Simulation summary

Calculations on BiSbNb2O8 (Cm, No. 8) with MGGAC yield an electron effective mass of 1.08 m_e.

Calculations on VTiCN (R3m, No. 160) with r²SCAN+rVV10 yield a volume per atom of 9.2 Å³/atom.

With GGA-PBEsol, we obtain for Pb3CdTe4 (Pmmm, No. 47) ((001)-plane biaxial strain: +2%, cell clamped out of plane) a strain energy Es of 8.304 meV per atom and a mean in-plane normal stress in the tension-positive convention of 1.986 GPa.

Calculations on Mg2LaYSc2Pt4 (C222, No. 21) with PET-MAD-S 1.6 (machine-learned potential) yield a bulk elastic modulus of 92 GPa.

With r²SCAN+D3(BJ), we obtain for ordered In0.5Ga0.5P0.25Sb0.75 (Cm, No. 8) (pressure: 4.5 GPa) a volume per atom of 27.1 Å³/atom.

Calculations on MgBePb2As4 (I-4, No. 82) with r²SCAN (remark: without LO-TO splitting) yield a highest Γ-point phonon frequency of 486 cm-1.

Calculations on ScZrN (P-6m2, No. 187) ((11-20)-plane biaxial strain: +1.5%, cell clamped out of plane) with r²SCAN yield a D(E) averaged from about 0.2 eV below to about 0.2 eV above EF of 0.340 states/eV per atom, a strain energy Es of 6.515 meV per atom and a mean in-plane normal stress in the tension-positive convention of 4.198 GPa.

Calculations on ordered Cs0.5Rb0.5KS (P4mm, No. 99) with PET-MAD-S 1.6 (machine-learned potential) yield a lowest optical phonon frequency at Γ (imaginary shown as negative) of 42.01 cm-1.